* aqueous-phase silicon–oxygen bond scission by HF2⁻ in silicon oxynitride modeled as the Si(NHSiH3)(OSiH3)(OH)-OSiH3 cluster, plus 3 explicit H2O, etchant conc. 1 M, proceeding associatively: ωB97M-V/SMD//B3LYP-D4 (remark: this method missed its lab check; in ωB97M-V/SMD it lies below a neighboring minimum, so is no barrier from that side; the vibrations don't confirm a saddle) Gibbs free energy change from the isolated reactants to the second transition state (hydrogen transfer) at 25 °C 27.5 kJ/mol
* the aqueous cleavage of the Si-N bond of SiF3-NHSiH3 (a cluster model of silicon nitride) by two HF, 3 further explicit waters, etchant at 1 mol/L, its parts already together, associative path: ωB97M-V/C-PCM//B3LYP-D4 (remark: this method missed its lab check; in ωB97M-V/SMD it lies below a neighboring minimum, so is no barrier from that side) Gibbs free energy change from the isolated reactants to the second transition state (hydrogen transfer) at 25 °C 17.5 kJ/mol
* the aqueous cleavage of the Si-N bond of Si(NH2)3-NHSiH3 (a cluster model of silicon nitride) by NH2OH (by its O), 3 further explicit waters, etchant at 1 mol/L, associative path: LC-ωPBE-D3(BJ)/SMD//B3LYP-D4 (remark: this method missed its lab check; in ωB97M-V/SMD it lies below a neighboring minimum, so is no barrier from that side) Gibbs free energy change from the isolated reactants to the second transition state (hydrogen transfer) at 25 °C 41.0 kJ/mol
* Si(NH2)(OH)2-NH2 + H3O⁺ acid hydrolysis reaction in water (Si–N cleavage, silicon nitride cluster model), plus 3 explicit H2O, etchant conc. 1 M, proceeding associatively: PBE0-D3(BJ)/SMD//B3LYP-D4 (remark: this method missed its lab check; in ωB97M-V/SMD it lies below a neighboring minimum, so is no barrier from that side) Gibbs free energy change from the isolated reactants to the second transition state (hydrogen transfer) at 25 °C -13.0 kJ/mol, ΔG(separated reactants → TS3) at 25 °C with 2 H transfers in TS3 -13.6 kJ/mol
* aqueous cleavage of the Si-F bond of Si(OH)3-F by water (helped by NH4⁺), plus 3 explicit H2O, etchant conc. 1 M, proceeding associatively: ωB97M-V/C-PCM//B3LYP-D4 (remark: this method missed its lab check; in ωB97M-V/SMD it lies below a neighboring minimum, so is no barrier from that side) Gibbs free energy change from the isolated reactants to the second transition state (hydrogen transfer) at 25 °C 54.0 kJ/mol
* the aqueous cleavage of the Si-Si bond of Si(SiH3)2(OH)-SiH3 (a cluster model of silicon) by HF2⁻, 4 further explicit waters, etchant at 1 mol/L, associative path: PBE0-D3(BJ)/SMD//B3LYP-D4 (remark: this method missed its lab check; no saddle was found, so a constrained structure stands in for it) Gibbs free energy of TS2 (Si–Si bond cleavage) relative to the separated reactants at 25 °C 76.5 kJ/mol
* NH3-assisted hydrolysis of the Si–N bond in the silicon nitride cluster model Si(OH)3-NH2 in aqueous solution, plus 3 explicit H2O, etchant conc. 1 M, proceeding associatively: ωB97M-V/SMD//B3LYP-D4 (remark: this method missed its lab check; in ωB97M-V/SMD it lies below a neighboring minimum, so is no barrier from that side) Gibbs free energy change from the isolated reactants to the second transition state (hydrogen transfer) at 25 °C 12.1 kJ/mol
* Si–C bond cleavage in Si(OH)3-CH2SiH3 (SiC or SiCO cluster model) via acid hydrolysis with H3O⁺ in water, 1 further explicit water, etchant at 1 mol/L, dissociative path: PBE0-D3(BJ)/SMD//B3LYP-D4 (remark: this method missed its lab check; no saddle was found, so a constrained structure stands in for it; with so few waters the separated reactants lie too high, so the etchant seems too reactive) Gibbs energy of the second transition state relative to the separated reactants (Si-C breaks, 25 °C) 140.6 kJ/mol, ΔG‡ for Si-O bond formation via TS3 measured from the separated reactants at 25 °C 115.8 kJ/mol
* the aqueous cleavage of the Ge-O bond of GeF3-OGe(OH)3 (a cluster model of GeO2) by H2O2 (keeping its O-O bond), 3 further explicit waters, etchant at 1 mol/L, associative path: LC-ωPBE-D3(BJ)/SMD//B3LYP-D4 (remark: this method missed its lab check; in ωB97M-V/SMD it lies below a neighboring minimum, so is no barrier from that side) Gibbs free energy change from the isolated reactants to the second transition state (hydrogen transfer) at 25 °C -4.2 kJ/mol, ΔG‡ of TS4 (H transfer) measured from the separated reactants at 25 °C -11.9 kJ/mol, Gibbs free energy of TS5 (H transfer) relative to the separated reactants at 25 °C -12.8 kJ/mol
* the aqueous cleavage of the Ge-Ge bond of Ge(GeH3)F2-GeH3 (a cluster model of germanium) by OH⁻, 3 further explicit waters, etchant at 1 mol/L, associative path: r2SCAN-D4/SMD//B3LYP-D4 (remark: this method missed its lab check; no saddle was found, so a constrained structure stands in for it) Gibbs free energy of TS2 (Ge–Ge bond cleavage) relative to the separated reactants at 25 °C 53.8 kJ/mol
* the aqueous cleavage of the Si-O bond of SiH2(SiH3)-OH (a cluster model of silicon) by HF with H3O⁺, 3 further explicit waters, etchant at 1 mol/L, its parts already together, associative path: PBE0-D3(BJ)/SMD//B3LYP-D4 (remark: this method missed its lab check; no saddle was found, so a constrained structure stands in for it) ΔG of TS2 vs. separated reactants (Si–O cleavage, 25 °C) 20.0 kJ/mol
* aqueous-phase scission of the gallium–arsenic bond in Ga(OH)2(H2O)-AsH2 (a molecular model for GaAs) by the OH⁻ ion, 1 further explicit water, etchant at 1 mol/L, hydrolysis: ωB97M-V/SMD//B3LYP-D4 (remark: this method missed its lab check; in ωB97M-V/SMD it lies below a neighboring minimum, so is no barrier from that side; includes the metal's uptake of water; the metal may hold too few waters; with so few waters the separated reactants lie too high, so the etchant seems too reactive) Gibbs free energy change from the isolated reactants to the second transition state (hydrogen transfer) at 25 °C 5.8 kJ/mol
* aqueous-phase scission of the silicon–germanium bond in Si(GeH3)2F-GeH3 (a molecular model for SiGe) by the OH⁻ ion, plus 3 explicit H2O, etchant conc. 1 M, proceeding associatively: ωB97M-V/SMD//B3LYP-D4 (remark: this method missed its lab check; no saddle was found, so a constrained structure stands in for it) ΔG of TS2 vs. separated reactants (Si–Ge cleavage, 25 °C) -12.8 kJ/mol
* aqueous cleavage of the Si-Si bond of Si(OH)-Si at a corner of a ten-atom cage cut from silicon and capped with H, as on a (111) face (a cluster model of silicon) by HF, plus 3 explicit H2O, etchant conc. 1 M, proceeding associatively: r2SCAN-D4/SMD//B3LYP-D4 (remark: this method missed its lab check; no saddle was found, so a constrained structure stands in for it) Gibbs free energy of TS2 (Si–Si bond cleavage) relative to the separated reactants at 25 °C 86.4 kJ/mol
* water attack on SiH3-F with Si–F bond rupture in aqueous media, neat H₂O, associative path, 3 added explicit H₂O: PBE0-D3(BJ)/SMD//B3LYP-D4 (remark: this method missed its lab check; in ωB97M-V/SMD it lies below a neighboring minimum, so is no barrier from that side) ΔG(TS2, 2 H transfers) vs. separated reactants at 25 °C 52.7 kJ/mol, free-energy change from the separated reactants to the third transition state at 25 °C (breaking of the Si-F bond and transfer of 2 H) 56.4 kJ/mol
* wet-chemical oxidation of the silicon–germanium bond in Si(OH)3–GeH3 (SiGe cluster model) by aqueous peracetic acid, 3 extra explicit H2O, [etchant] = 1 M, multistep oxidation pathway: r2SCAN-D4/SMD//B3LYP-D4 (remark: this method missed its lab check; in ωB97M-V/SMD it lies below a neighboring minimum, so is no barrier from that side) Gibbs free energy change from the isolated reactants to the second transition state (hydrogen transfer) at 25 °C 43.3 kJ/mol
* aqueous cleavage of the Si-Si bond of SiF-Si at a corner of a ten-atom cage cut from silicon and capped with H, as on a (111) face (a cluster model of silicon) by F⁻, plus 3 explicit H2O, etchant conc. 1 M, proceeding associatively: ωB97M-V/SMD//B3LYP-D4 (remark: this method missed its lab check; no saddle was found, so a constrained structure stands in for it) Gibbs free energy of TS2 (Si–Si bond cleavage) relative to the separated reactants at 25 °C 63.5 kJ/mol, ΔG‡ for Si-O bond formation via TS3 measured from the separated reactants at 25 °C 69.8 kJ/mol
* the aqueous cleavage of the Si-N bond of Si(SiH3)(NH2)2-NHSiH3 (a cluster model of silicon-rich nitride) by acid hydrolysis with H3O⁺, 3 further explicit waters, etchant at 1 mol/L, associative path: ωB97M-V/SMD//B3LYP-D4 (remark: this method missed its lab check; in ωB97M-V/SMD it lies below a neighboring minimum, so is no barrier from that side) Gibbs free energy change from the isolated reactants to the second transition state (hydrogen transfer) at 25 °C -6.3 kJ/mol, Gibbs energy ΔG of transition state 3 (hydrogen transfer step) with respect to infinitely separated reactants at 25 °C 5.5 kJ/mol
* the aqueous cleavage of the Si-Ge bond of Si(SiH3)2(OH)-GeH3 (a cluster model of SiGe) by F⁻, 3 further explicit waters, etchant at 1 mol/L, associative path: ωB97M-V/SMD//B3LYP-D4 (remark: this method missed its lab check; no saddle was found, so a constrained structure stands in for it) ΔG of TS2 vs. separated reactants (Si–Ge cleavage, 25 °C) 54.9 kJ/mol
* acid hydrolysis of the Ge–Cl bond in Ge(OH)3-Cl by aqueous H3O⁺, plus 3 explicit H2O, etchant conc. 1 M, proceeding associatively: r2SCAN-D4/SMD//B3LYP-D4 (remark: this method missed its lab check; in ωB97M-V/SMD it lies below a neighboring minimum, so is no barrier from that side; probably too high, as the hydronium must stay beside the bond) ΔG(TS2, 2 H transfers) vs. separated reactants at 25 °C 49.7 kJ/mol
* water attack on Ge(OH)3-Cl with Ge–Cl bond rupture in aqueous media, neat H₂O, associative path, 3 added explicit H₂O: PBE0-D3(BJ)/SMD//B3LYP-D4 (remark: this method missed its lab check; in ωB97M-V/SMD it lies below a neighboring minimum, so is no barrier from that side) Gibbs free energy change from the isolated reactants to the second transition state (hydrogen transfer) at 25 °C 12.4 kJ/mol
* aqueous cleavage of the Si-N bond of Si(NH2)2(OH)-NHSiH3 (a cluster model of silicon nitride) by NH2OH (by its O), plus 3 explicit H2O, etchant conc. 1 M, proceeding associatively: LC-ωPBE-D3(BJ)/SMD//B3LYP-D4 (remark: this method missed its lab check; in ωB97M-V/SMD it lies below a neighboring minimum, so is no barrier from that side) Gibbs free energy change from the isolated reactants to the second transition state (hydrogen transfer) at 25 °C 9.9 kJ/mol
* the aqueous cleavage of the B-O bond of B(OH)F-OSi(OH)3 (a cluster model of borosilicate glass) by F⁻, 3 further explicit waters, etchant at 1 mol/L, associative path: r2SCAN-D4/SMD//B3LYP-D4 (remark: this method missed its lab check; no saddle was found, so a constrained structure stands in for it) ΔG of TS2 vs. separated reactants (B–O cleavage, 25 °C) 53.1 kJ/mol
* the aqueous cleavage of the Si-N bond of Si(NH2)2F-NHSiH3 (a cluster model of silicon nitride) by H2SO4, 3 further explicit waters, etchant at 1 mol/L, its parts already together, associative path: PBE0-D3(BJ)/SMD//B3LYP-D4 (remark: this method missed its lab check; in ωB97M-V/SMD it lies below a neighboring minimum, so is no barrier from that side) Gibbs free energy change from the isolated reactants to the second transition state (hydrogen transfer) at 25 °C -37.7 kJ/mol, Gibbs energy ΔG of transition state 3 (hydrogen transfer step) with respect to infinitely separated reactants at 25 °C -55.6 kJ/mol, Gibbs free energy of TS5 (H transfer) relative to the separated reactants at 25 °C -71.2 kJ/mol